DFT results

When interstitial K in Dy2O3 (space group Ia-3) is calculated with DFT (r2SCAN), the Bader charge of the K atom (defect charge +1) is 0.73 e.

When K in an interstitial position in Al7 B1 N8 (space group Cm) (chemically ordered alloy) is calculated with DFT (r2SCAN) (remark: the guest may have taken a host atom's site; may be far off, from a poor partition), the Bader charge of the K atom (defect charge 0) is 0.69 e.

When Ga-site K in luzonite Ga3AlAs4 (space group P-43m) (chemically ordered alloy) is calculated with DFT (r2SCAN), the Bader charge of the K atom (defect charge 0) is 0.74 e, the Bader charge of the K atom (defect charge -1) is 0.72 e and the Bader charge of the K atom (defect charge -2) is 0.72 e.

We ran r²SCAN+rVV10 on Al-site K in aluminum antimonide and found that its Bader charge of the K atom (defect charge 0) is 0.71 e and its Bader charge of the K atom (defect charge -2) is 0.70 e.